Task: estimate the r2SCAN meta-GGA result for Ta2Nb9 (C2/m).
Answer: electronic density of states near the Fermi level (within about 0.4 eV) 1.367 states/eV per atom

Task: estimate the r2SCAN meta-GGA result for V₆RuPd (No. 200).
Answer: electronic density of states near the Fermi level (within about 0.4 eV) 0.889 states/eV per atom

Q: What does DFT (PBEsol) give for a neutral gallium vacancy (site 1 of 4) in Ga₄Al₄N₇As (No. 8) (32-atom supercell) (remark: doubtful: a missing or small moment may come from starting with too little spin, or none)?
A: The electronic density of states near the Fermi level (within about 0.4 eV) is 0.160 states/eV per atom.

Task: estimate the HSE06 hybrid DFT result for a neutral lanthanum vacancy in La₂Rh₃PtP₄ (No. 21) (30-atom supercell).
Answer: electronic density of states near the Fermi level (within about 0.4 eV) 0.383 states/eV per atom

Task: estimate the DFT (PBEsol) result for a vanadium substitutional on manganese in MnNiCu₂ (No. 139) (substitution level 1/9).
Answer: electronic density of states near the Fermi level (within about 0.4 eV) 0.538 states/eV per atom, spin polarization near the Fermi level -1.81 %, net spin magnetization integrated over the cell 32.41 Bohr magnetons and largest single-site spin moment (m_max) 3.444 Bohr magnetons

Q: What does DFT (PBEsol) give for a palladium substitutional on platinum (site 2 of 2) in MgScPt₄Si₂ (No. 38) (substitution level 1/12)?
A: The electronic density of states near the Fermi level (within about 0.4 eV) is 0.305 states/eV per atom.

Q: What does BEEF-vdW give for Nb₄B₂SnAs (No. 187)?
A: The electronic density of states near the Fermi level (within about 0.4 eV) is 0.363 states/eV per atom.

Task: estimate the HSE06 hybrid DFT result for a tin substitutional on bismuth (5-fold site) in Ba₂SrPd₄Bi₃ (No. 21) (substitution level 1/9).
Answer: electronic density of states near the Fermi level (within about 0.4 eV) 0.362 states/eV per atom

Task: estimate the N12 result for Ca₂Pt₄GaSi₃ (No. 115).
Answer: electronic density of states near the Fermi level (within about 0.4 eV) 0.507 states/eV per atom

Q: What does DFT (PBEsol) give for a substitutional copper dopant in fcc palladium (substitution level 1/27)?
A: The electronic density of states near the Fermi level (within about 0.4 eV) is 1.668 states/eV per atom.

Q: What does HSE06 hybrid DFT give for TaRu3Si2 (P4/mmm)?
A: The electronic density of states near the Fermi level (within about 0.4 eV) is 0.389 states/eV per atom.

Q: What does r2SCAN+SOC give for a mercury substitutional on aluminum (site 1 of 3) in Y₂Au₃Al₄Sn (No. 21) (substitution level 1/12)?
A: The electronic density of states near the Fermi level (within about 0.4 eV) is 0.329 states/eV per atom.